Calculated properties

[TASK] near-interfacial V_O defect containing 2 added H atoms, a-HfO2 on a-SiO2, 1.5 Å deep in a-SiO2, measured from interface 1 (remark: one site in one model; includes a wider rearrangement of the stack; the same calculation in HSE06 missed its lab check): transition level above valence band of amorphous HfO2 (+2/0) = 2.71 eV
[r2SCAN meta-GGA] interstitial O near the interface of amorphous HfO2 on amorphous Al2O3, 0.9 Å into the amorphous Al2O3 from interface 2, bonded to 2 O at charge +2, bonded to 2 Al + 2 Hf at charge -2 (remark: one site in one model; one charge is only metastable; the glass itself may hold the carrier; the defect moves or rebonds away from this site; not converged with the cell's size; its depth differs with its charge; the same calculation in HSE06 missed its lab check): transition level above valence band of amorphous HfO2 (+2/0) = -0.02 eV, transition level above valence band of amorphous HfO2 (+1/0) = -0.20 eV